First-principles data

- Cu2InGaS4 (I-4): DFT (r2SCAN) D_calc 4.60 g cm⁻³, energy relative to competing phases 4 meV atom⁻¹, cohesive energy 3.77 eV/atom
- Ag3CuS2 (I41/a): DFT (r2SCAN) D_calc 6.50 g cm⁻³, energy relative to competing phases 13 meV atom⁻¹, cohesive energy 3.22 eV/atom; vs lab value: Ag3CuS2 (jalpaite, I41/amd): density 6.827 g/cm³ (calculated from X-ray cell)
- AlTi7N8 (Fm-3m): DFT (r2SCAN) D_calc 5.26 g cm⁻³, energy relative to competing phases 72 meV atom⁻¹, cohesive energy 6.50 eV/atom, electronic density of states at the Fermi level N(EF) 0.42 per eV per atom
- BaAs2O6 (C2/c): DFT (r2SCAN) D_calc 4.96 g cm⁻³, energy relative to competing phases 10 meV atom⁻¹, cohesive energy 4.66 eV/atom
- RhPb2 (I4/mcm): DFT (r2SCAN) D_calc 12.92 g cm⁻³, energy relative to competing phases 13 meV atom⁻¹, cohesive energy 3.80 eV/atom, electronic density of states at the Fermi level N(EF) 0.49 per eV per atom
- La3GaO (Pm-3m): r2SCAN+rVV10 D_calc 6.73 g cm⁻³, energy relative to competing phases 1 meV atom⁻¹, cohesive energy 5.27 eV/atom, electronic density of states at the Fermi level N(EF) 0.54 per eV per atom
- Hg4ZnSe5 (R3m): DFT (r2SCAN) D_calc 7.46 g cm⁻³, energy relative to competing phases 26 meV atom⁻¹, cohesive energy 1.95 eV/atom, electronic density of states at the Fermi level N(EF) 0.00 per eV per atom
- La2Al2Ge3 (C2/m): r2SCAN+rVV10 D_calc 5.52 g cm⁻³, energy relative to competing phases 21 meV atom⁻¹, cohesive energy 4.71 eV/atom, electronic density of states at the Fermi level N(EF) 0.49 per eV per atom
- Rh2UO6 (P42/mnm): DFT (r2SCAN) D_calc 8.43 g cm⁻³, energy relative to competing phases -43 meV atom⁻¹, cohesive energy 5.70 eV/atom
- KSn2Se3 (P-3m1): r2SCAN+rVV10 D_calc 5.11 g cm⁻³, energy relative to competing phases 54 meV atom⁻¹, cohesive energy 3.37 eV/atom, electronic density of states at the Fermi level N(EF) 0.93 per eV per atom
- HgNiF6 (R-3): r2SCAN+U D_calc 6.16 g cm⁻³, energy relative to competing phases -39 meV atom⁻¹
- Cd2SnGeP4 (I-4): r2SCAN+rVV10 D_calc 4.73 g cm⁻³, energy relative to competing phases 4 meV atom⁻¹, cohesive energy 3.20 eV/atom
- LiCa4In3 (R32): DFT (r2SCAN) D_calc 3.76 g cm⁻³, energy relative to competing phases -13 meV atom⁻¹, cohesive energy 2.64 eV/atom, electronic density of states at the Fermi level N(EF) 0.18 per eV per atom
- KCdZn2(BO3)2F (P-31c): r2SCAN+rVV10 D_calc 4.27 g cm⁻³, energy relative to competing phases -11 meV atom⁻¹, cohesive energy 4.98 eV/atom
- GdPd2Si (Pnma): DFT (r2SCAN) D_calc 9.28 g cm⁻³, energy relative to competing phases -9 meV atom⁻¹, cohesive energy 5.18 eV/atom, electronic density of states at the Fermi level N(EF) 0.40 per eV per atom
- CuScSeS (P3m1): DFT (r2SCAN) D_calc 4.62 g cm⁻³, energy relative to competing phases 15 meV atom⁻¹, cohesive energy 4.73 eV/atom
- Rb2MoO4 (C2/m): DFT (r2SCAN) D_calc 3.88 g cm⁻³, energy relative to competing phases -152 meV atom⁻¹, cohesive energy 4.92 eV/atom; vs lab value: density 3.85 g/cm³
- stannite Cu2HgSiTe4: DFT (r2SCAN) D_calc 6.42 g cm⁻³, energy relative to competing phases 0 meV atom⁻¹, cohesive energy 2.90 eV/atom; vs lab value: density 6.551 g/cm³ (stannite, 300 K, X-ray)
- MgInAlS4 (I-4): r2SCAN+rVV10 D_calc 2.95 g cm⁻³, energy relative to competing phases 34 meV atom⁻¹, cohesive energy 4.13 eV/atom
- terbium monotelluride (Fm-3m): r2SCAN+rVV10 D_calc 8.19 g cm⁻³, energy relative to competing phases 34 meV atom⁻¹, electronic density of states at the Fermi level N(EF) 0.53 per eV per atom
- K3LiP2O7 (C2221): r2SCAN+rVV10 D_calc 2.70 g cm⁻³, energy relative to competing phases -16 meV atom⁻¹, cohesive energy 4.95 eV/atom
- Li2BaSiTe4 (I-42m): DFT (r2SCAN) D_calc 4.49 g cm⁻³, energy relative to competing phases -25 meV atom⁻¹, cohesive energy 3.43 eV/atom
- Au4(SO4)Te (P213): DFT (r2SCAN) D_calc 10.08 g cm⁻³, energy relative to competing phases 218 meV atom⁻¹, cohesive energy 3.51 eV/atom
- praseodymium oxysulfide (P-3m1): DFT (r2SCAN) D_calc 5.97 g cm⁻³, energy relative to competing phases -128 meV atom⁻¹; vs lab value: density 6.21 g/cm³ (293 K)
- Ca9Mg4Ni (P63/mmc): DFT (r2SCAN) D_calc 1.86 g cm⁻³, energy relative to competing phases 14 meV atom⁻¹, cohesive energy 2.22 eV/atom, electronic density of states at the Fermi level N(EF) 0.93 per eV per atom
- Sc4SeS2 (R-3m): DFT (r2SCAN) D_calc 3.87 g cm⁻³, energy relative to competing phases 33 meV atom⁻¹, cohesive energy 5.23 eV/atom, electronic density of states at the Fermi level N(EF) 0.46 per eV per atom
- Ca2In2Se5 (P-3m1): r2SCAN+rVV10 D_calc 4.58 g cm⁻³, energy relative to competing phases 27 meV atom⁻¹, cohesive energy 3.97 eV/atom
- AgScO2 (P63/mmc): DFT (r2SCAN) D_calc 5.57 g cm⁻³, energy relative to competing phases -31 meV atom⁻¹, cohesive energy 5.63 eV/atom
- chalcopyrite BeSnAs2 (I-42d): DFT (r2SCAN) D_calc 5.17 g cm⁻³, energy relative to competing phases -73 meV atom⁻¹, cohesive energy 3.43 eV/atom
- Bi2GeSe4 (R-3m): r2SCAN+D4 D_calc 6.98 g cm⁻³
- 1T-silicon ditelluride: r2SCAN+rVV10 D_calc 5.62 g cm⁻³, energy relative to competing phases 121 meV atom⁻¹, cohesive energy 3.24 eV/atom, electronic density of states at the Fermi level N(EF) 0.49 per eV per atom; vs lab value: SiTe2 (phase not stated): density 4.39 g/cm³
- MgHg3Se4 (P-43m): DFT (r2SCAN) D_calc 6.82 g cm⁻³, energy relative to competing phases 18 meV atom⁻¹, cohesive energy 2.20 eV/atom